First-principles data

| crystal | symmetry | system | method | remark | E_f [eV] |
|---|---|---|---|---|---|
| Al2Ga5Sb7 | P1, triclinic | neutral vacancy on the Sb sublattice (site 1 of 4), 28-atom cell, μi = μi(pure element) | hybrid DFT (HSE06) | doubtful: it includes the strain energy of another functional's geometry | 3.74 |